DFT results

| Crystal | Symmetry | System | Functional | Remark | Result | experiment |
|---|---|---|---|---|---|---|
| Si₂N₂O glass | - | reaction Si-N + H2 → Si-H + H-N of one molecule with one Si-N bond, attack at Si bearing 1 O and 3 N, one 1.73 Å bond chosen as representative, leaving N attached to 3 Si with its other bonds 86° and 119° from it | PBE0-D3(BJ) on r2SCAN+rVV10 geometries | the same calculation in r2SCAN+rVV10 missed its lab check on reaction energies; a learned potential made the glass; the attacked bond doesn't fully break | Δ_rE relative to the infinitely separated molecule and glass, negative if exoergic 1.55 eV | - |
| amorphous In-Ga-Zn oxide (In:Ga:Zn = 10:1:1) | - | Zn atom (neighbours O at 2.01, 2.01, 2.02, 2.13 and 2.43 Å; nearest metal Ga at 3.01 Å; 2.42 Å from the defect) at interstitial H (charge +1; as a hydroxyl; nearest metals Zn at 2.4 Å, In at 2.6 Å, Ga at 2.6 Å, In at 2.7 Å and In at 2.8 Å) | DFT (r2SCAN) | such values missed their lab check; a learned potential made the glass | ⁶⁷Zn NQCC (C_Q) 13.0 MHz; quadrupolar asymmetry 0.68 | - |
| amorphous SiO2 with 4.1 OH per nm² | - | N atom (in C6H16NSi; bonded to 2 C and Si; accepting an H bond from O) of the adsorbed product of the step O-H* + SiMe3(NEt2) → O-SiMe2(NEt2)* + CH4, coverage 0.69 per nm² | PBEsol ΔSCF on r2SCAN+rVV10 geometries | its lab check passed, but had no case like this; one small patch, and a learned potential made the glass; the surface is metastable, as it has a lower form; the product may have lower forms | nitrogen 1s ionisation energy referred to the adsorbate-free surface's vacuum level after calibration against a single measured line 404.22 eV | - |
| ZnEt2 adsorbed on bare β-Si3N4(0001) | - | molecular adsorption, coverage 0.67 nm⁻² | r2SCAN+rVV10 | the surface is metastable, as it has a lower form; at best metastable, as a reacted form is lower in r2SCAN+rVV10 | shortest H(adsorbate)-Si(surface) bond length 1.77 angstrom; largest change in carbon-hydrogen bond length on adsorption 0.069 angstrom; largest change in C-C bond length on adsorption -0.034 angstrom; largest change in zinc-carbon bond length on adsorption 0.010 angstrom | - |
| CO₂ on OH-terminated 4H-SiC(0001), all top-layer Si dangling bonds capped by OH | - | molecular adsorption, coverage 1.02 nm⁻² | r2SCAN+rVV10 | not checked against measurements; an idealized termination | adsorption energy, negative when adsorption is favourable -0.25 eV | - |
| gaseous PH2(vinyl) | - | name: vinylphosphine | ωB97X-D3(BJ) | - | vibrational zero-point energy 1.650 eV; smallest harmonic wavenumber 143 1/cm; highest harmonic frequency ω_max 3238 1/cm | - |
| Si(100)-(2×1):H with one H per dimer atom | - | H2 adsorbed, surface cell area 1.18 nm², p = 10 Pa | transition-state theory on optB88-vdW//r2SCAN+rVV10 | not checked against measurements | log10(θ) at adsorption-desorption equilibrium for the intact molecule, 250 °C, reactions ignored -7.4 | - |
| dissociative attachment process e + SiI₃ → I + SiI₂⁻ in the gas phase | - | - | PBE0-D3(BJ)//ωB97X-D3(BJ) | not checked against measurements | thermodynamic energy threshold E_thr at 0 K -0.09 eV | - |
| aqueous cleavage of the Si-O bond of SiF2-O in the ring SiF2O(SiH2O)4 (a cluster model of SiO2) by water | - | competing associative path, not the lowest found, 3 extra explicit waters, pure water | LC-ωPBE-D3(BJ)/SMD//B3LYP-D4 | this method missed its lab check | effective activation Gibbs energy at 25 °C (maximum rise above the lowest preceding minimum, reactants included) 38.8 kJ mol⁻¹ | - |
| a-In–Ga–Zn–O with cation ratio In:Ga:Zn = 5:1:3 | - | O atom (bonded to 2 In and 1 Ga at 1.93 to 2.22 Å), defect-free quenched configuration #3 | r2SCAN with semicore states | such values missed their lab check; a learned potential made the glass | ¹⁷O C_Q -3.36 MHz | - |
| intrinsic (111) stacking fault in compositionally disordered zinc-blende Ga₀.₂₅In₀.₇₅As | - | no solute enrichment or depletion | DFT (r2SCAN) | this method missed its lab check | stacking fault energy 31.7 mJ/m² | - |
| amorphous InGaZnO₄ cooled from the melt at 3 K/ps | - | O atom (bonded to 1 In, 1 Ga and 1 Zn at 1.85 to 2.09 Å), defect-free quenched configuration #1 | r2SCAN with semicore states | such values missed their lab check; a learned potential made the glass | ¹⁷O C_Q 5.31 MHz | - |
| titanium nitride TiN | Fm3̄m | substrate-free layer, 0.64 nm thick, parallel to the (100) plane, slab of 3 atomic layers, ordered H adlayer (5.6 atoms/nm²) on the top surface | RPBE on rescaled r2SCAN geometries | - | density of states at the Fermi energy per conductor atom 0.355 states/(eV atom) | - |
| InGaZnO4 (R3m) with Ce on 25% of the Ga sites (3.1×10²¹ cm⁻³) | - | crystal with Ga and Zn in separate layers, periodic array of neutral dopants, at the undoped r2SCAN lattice, no spin-orbit coupling | DFT (r2SCAN) | not checked against measurements; its carriers are neither clearly free nor bound | mean energy of the lowest majority-spin Ce f level in the conduction band (above the valence band edge) 2.61 eV; bottom of the lowest majority-spin Ce f level in the conduction band (above the valence band edge) 2.08 eV; top of the lowest majority-spin Ce f level in the conduction band (above the valence band edge) 2.75 eV; filling of the lowest majority-spin Ce f level in the conduction band 88 %; share on Ce of the lowest majority-spin Ce f level in the conduction band 84 % | - |
| B32 LiZn | - | - | DFT (r2SCAN) | - | lattice constant a 6.0971 angstrom | a = 6.222 Å (NaTl type (B32)) |
| cubic diamond (C) | - | point defect Mnᵢ | r2SCAN with HSE06 band edges | a lower state may be missing; such peaks were too low in GaN | peak photon energy emitted if electron capture by the +1 charge state is radiative 2.98 eV | - |